Simulation summary

C on O's site next to a vacancy of O in monoclinic HfO2 (space group P21/c) (charge -1, spin 1/2, on the O site with 4 Hf at a mean 2.20 Å and the O site with 3 Hf at a mean 2.08 Å, about C1 symmetry, nucleus: Hf with 6 O at 2.03 to 2.24 Å, with the most spin) was studied in r2SCAN on HSE06 geometries (remark: hardly checked against measurements for such a metal; the orbital term is left out, and may be large; the isotropic part lacks core polarization), where its isotropic hyperfine coupling constant of ¹⁷⁷Hf equals 226 MHz and its ¹⁷⁷Hf dipolar HFC A_dip (A∥ = A_iso + 2A_dip) equals 13.6 MHz.
Within HSE06, an oxygen–silicon divacancy in HfSiO4 (space group I4_1/amd) (charge -3, spin 1/2, about Cs symmetry, nucleus: Hf with 7 O at 2.12 to 2.27 Å, with the most spin) (remark: hardly checked against measurements for such a metal; the orbital term is left out, and may be large; the isotropic part lacks core polarization) is found to have an isotropic hyperfine coupling constant of ¹⁷⁷Hf of 284 MHz and a ¹⁷⁷Hf dipolar HFC A_dip (A∥ = A_iso + 2A_dip) of 17.3 MHz.
Within r2SCAN on HSE06 geometries, a defect pair of interstitial oxygen and interstitial oxygen in ordered Hf0.5Zr0.5O2 (space group Pc) (polar orthorhombic phase, Hf and Zr in alternate (001) planes, charge +1, spin 1/2, about C1 symmetry, nucleus: Hf with 8 O at 2.05 to 2.36 Å, 2.19 Å from the atom with the most spin) (remark: this charge is never the stable one; the isotropic part lacks core polarization) is found to have an isotropic hyperfine coupling constant of ¹⁷⁷Hf of -9.17 MHz and a ¹⁷⁷Hf dipolar HFC A_dip (A∥ = A_iso + 2A_dip) of -0.39 MHz.
Within HSE06, the hafnium interstitial in diamond cubic Si (charge +1, spin 3/2, about Td symmetry, nucleus: Hf with 10 Si at 2.51 to 2.80 Å, part of the defect and with the most spin) (remark: hardly checked against measurements for such a metal; the orbital term is left out, and may be large; the isotropic part lacks core polarization) is found to have an isotropic hyperfine coupling constant of ¹⁷⁷Hf of -4.80 MHz and a ¹⁷⁷Hf dipolar HFC A_dip (A∥ = A_iso + 2A_dip) of 0.00 MHz.
A defect pair of hafnium incorporated on the indium sublattice and interstitial oxygen in InGaZnO4 (space group P2/m) (Ga and Zn ordered in rows, charge +2, spin 1/2, on the In site with 6 O at a mean 2.19 Å, about Cs symmetry, nucleus: Hf with 7 O at 2.04 to 2.30 Å, part of the defect, 2.3 Å from the atom with the most spin) was studied in DD-PBE0 on HSE06 geometries (remark: the isotropic part lacks core polarization), where its isotropic hyperfine coupling constant of ¹⁷⁷Hf equals -7.78 MHz and its ¹⁷⁷Hf dipolar HFC A_dip (A∥ = A_iso + 2A_dip) equals -0.55 MHz.